First-principles data

* hexagonal Ba$_{3}$YTe$_{2}$Se$_{3}$ (No. 193), (10$\bar{1}$1) surface plane: r2SCAN+rVV10 surface energy 0.7 J/m²
* rhombohedral Ba$_{6}$TeO$_{6}$(O$_{2}$)$_{3}$ (No. 148): HSE06 calculated band gap 3.9 eV
* tetragonal KIr$_{2}$B$_{2}$H (No. 107), (001) surface plane: r2SCAN surface energy 0.5 J/m²
* rhombohedral AgBa$_{2}$O$_{2}$I (No. 166), (10$\bar{1}$7) surface plane: r2SCAN+rVV10 surface energy 0.5 J/m²
* defect complex formed in monoclinic HfO$_{2}$ by removing 1 Hf and inserting 1 F, 3 O and 1 Si (−1 charge state, configuration 612856): r2SCAN energy from the start -2.84 eV
* orthorhombic LaThAl$_{3}$ (No. 63): r2SCAN formation energy -0.5 eV per atom
* phosphorus-doped ZnTe with a dopant concentration of 10^17.05 cm⁻³, annealed at 400 °C after growth at 900 °C, an anion share of 0.4 and a hydrogen partial pressure of 10^0 bar: r2SCAN (remark: in holes, at the solubility limit) log10 of the doping limit per cm³ 20.14
* rhombohedral Sr$_{3}$YScO$_{6}$ (No. 167): r2SCAN formation energy -3.4 eV per atom